Task: estimate the PBE result for a sheet of TaMoTe4.
Answer: nearest-neighbor distance averaged over all atoms 2.759 angstrom, separation of the outermost nuclei along the surface normal 3.785 angstrom, lattice constant a 3.613 angstrom, lattice parameter b 6.251 angstrom and ⟨d⟩ from the Te site to its 3 NNs 2.779 angstrom

Q: What does PBEsol give for SnSi5Ge6 in P3m1, No. 156 (+3% (0001) biaxial strain, out-of-plane dimension fixed)?
A: The nearest-neighbor distance averaged over all atoms is 2.450 angstrom, the min. Sn–1NN distance is 2.579 angstrom and the longest Sn–neighbour distance in the first coordination sphere is 2.665 angstrom.

Task: estimate the PBE result for an isolated sheet of Ga6Te3Se2S (uniaxial strain ε_xx = +3%, x ∥ shortest lattice vector).
Answer: nearest-neighbor distance averaged over all atoms 2.522 angstrom, separation of the outermost nuclei along the surface normal 4.912 angstrom, min. Te–1NN distance 2.660 angstrom, longest Te–neighbour distance in the first coordination sphere 2.675 angstrom and transverse in-plane strain ε_trans -0.569 %

Task: estimate the PBE result for Sn2Ni3Mn3 in Pm, No. 6 (+2.4% strain along [100], no Poisson relaxation).
Answer: nearest-neighbor distance averaged over all atoms 2.567 angstrom, min. Mn–1NN distance 2.497 angstrom and longest Mn–neighbour distance in the first coordination sphere 3.066 angstrom

Task: estimate the r²SCAN result for ZnBaF4 in Cmc21, No. 36 (+1% strain along [100], no Poisson relaxation).
Answer: nearest-neighbor distance averaged over all atoms 2.111 angstrom, min. Ba–1NN distance 2.645 angstrom and longest Ba–neighbour distance in the first coordination sphere 3.008 angstrom

Task: estimate the rVV10 result for PbZnSe2 in P3m1 (on the lattice of PbZnS2).
Answer: nearest-neighbor distance averaged over all atoms 2.514 angstrom and average Se-site bond length (first coordination sphere) 2.581 angstrom

Q: What does LDA give for ordered ZrNiGe0.5Si0.5 in Pmn21, No. 31 (using the Ti2Ni2GeSi cell parameters)?
A: The nearest-neighbor distance averaged over all atoms is 2.363 angstrom and the average Zr-site bond length (first coordination sphere) is 2.778 angstrom.

Q: What does PBE give for thiospinel Ni2CoS4 in Fd-3m, No. 227 (+2% (100) biaxial strain, out-of-plane dimension fixed)?
A: The nearest-neighbor distance averaged over all atoms is 2.211 angstrom, the min. Co–1NN distance is 2.167 angstrom and the longest Co–neighbour distance in the first coordination sphere is 2.173 angstrom.

Q: What does PBE give for an isolated sheet of Bi2Se2Te (-2% in-plane biaxial strain)?
A: The nearest-neighbor distance averaged over all atoms is 2.948 angstrom, the separation of the outermost nuclei along the surface normal is 7.461 angstrom, the min. Te–1NN distance is 3.246 angstrom and the longest Te–neighbour distance in the first coordination sphere is 3.246 angstrom.

Q: What does r²SCAN give for a sheet of C (-1.6% biaxial strain in its plane)?
A: The nearest-neighbor distance averaged over all atoms is 1.396 angstrom, the separation of the outermost nuclei along the surface normal is 0.000 angstrom, the min. C–1NN distance is 1.396 angstrom and the longest C–neighbour distance in the first coordination sphere is 1.396 angstrom.

Task: estimate the PBEsol result for ordered Sn0.25Ge0.5Si0.25O2 in Pm, No. 6 (-4.5% strain along [010], no Poisson relaxation).
Answer: nearest-neighbor distance averaged over all atoms 1.834 angstrom, min. Si–1NN distance 1.762 angstrom and longest Si–neighbour distance in the first coordination sphere 1.809 angstrom

Task: estimate the LDA result for CuNd2O4 in I4/mmm, No. 139 (using the Gd2CuO4 cell parameters).
Answer: nearest-neighbor distance averaged over all atoms 2.115 angstrom and ⟨d⟩ from the Nd site to its 4 NNs 2.269 angstrom

Task: estimate the PBE result for an isolated sheet of Pt3S3Te2Se (-1% in-plane biaxial strain).
Answer: nearest-neighbor distance averaged over all atoms 2.497 angstrom, separation of the outermost nuclei along the surface normal 2.706 angstrom, min. S–1NN distance 2.456 angstrom and longest S–neighbour distance in the first coordination sphere 2.469 angstrom

Q: What does PBEsol give for TaW4N5 in P-6m2 (on the lattice of TaNb4N5)?
A: The nearest-neighbor distance averaged over all atoms is 2.207 angstrom and the ⟨d⟩ from the W site to its 6 NNs is 2.213 angstrom.

Task: estimate the PBEsol result for NiPtHf2Si2 in P21/m, No. 11 (using the Ti2PtNiSi2 cell parameters).
Answer: nearest-neighbor distance averaged over all atoms 2.401 angstrom and average Hf-site bond length (first coordination sphere) 2.829 angstrom

Q: What does PBE give for an isolated sheet of GeGaSbTe4?
A: The nearest-neighbor distance averaged over all atoms is 2.889 angstrom, the separation of the outermost nuclei along the surface normal is 10.79 angstrom, the lattice constant a is 4.179 angstrom and the ⟨d⟩ from the Ga site to its 6 NNs is 2.909 angstrom.

Q: What does PBE+D3(BJ) give for ordered W0.5Mo0.5Se1.75Te0.25 in P3m1, No. 156 (-4.5% (0001) biaxial strain, out-of-plane dimension fixed)?
A: The nearest-neighbor distance averaged over all atoms is 2.522 angstrom, the min. Mo–1NN distance is 2.494 angstrom and the longest Mo–neighbour distance in the first coordination sphere is 2.684 angstrom.

Q: What does PBE give for an isolated sheet of SnTi3S8 (using the Zr3SnS8 cell parameters)?
A: The nearest-neighbor distance averaged over all atoms is 2.499 angstrom, the separation of the outermost nuclei along the surface normal is 2.698 angstrom and the ⟨d⟩ from the Ti site to its 6 NNs is 2.491 angstrom.

Task: estimate the PBEsol result for CoVSi in F-43m, No. 216 (-3% (001) biaxial strain, out-of-plane dimension fixed).
Answer: nearest-neighbor distance averaged over all atoms 2.275 angstrom, min. Si–1NN distance 2.275 angstrom and longest Si–neighbour distance in the first coordination sphere 2.275 angstrom

Q: What does PBEsol give for β-Sn3N4 (+3% (0001) biaxial strain, out-of-plane dimension fixed)?
A: The nearest-neighbor distance averaged over all atoms is 2.063 angstrom, the min. Sn–1NN distance is 2.062 angstrom and the longest Sn–neighbour distance in the first coordination sphere is 2.091 angstrom.

Q: What does LDA give for LuLiCs2Cl6 in R-3m, No. 166 (+2.4% strain along [11-20], no Poisson relaxation)?
A: The nearest-neighbor distance averaged over all atoms is 2.697 angstrom, the min. Cl–1NN distance is 2.422 angstrom and the longest Cl–neighbour distance in the first coordination sphere is 2.626 angstrom.

Task: estimate the PBE result for PtTi3S8 in R-3m, No. 166 (using the Sn3PtS8 cell parameters).
Answer: nearest-neighbor distance averaged over all atoms 2.471 angstrom and ⟨d⟩ from the Ti site to its 6 NNs 2.505 angstrom

Q: What does PBE give for SiGe in P63mc (on the lattice of SiSn)?
A: The nearest-neighbor distance averaged over all atoms is 2.622 angstrom and the ⟨d⟩ from the Ge site to its 4 NNs is 2.628 angstrom.

Task: estimate the PBE+D3(BJ) result for SbVSe4 in P-6m2, No. 187 (+1% strain along [11-20], no Poisson relaxation).
Answer: nearest-neighbor distance averaged over all atoms 2.655 angstrom, min. Sb–1NN distance 2.777 angstrom and longest Sb–neighbour distance in the first coordination sphere 2.781 angstrom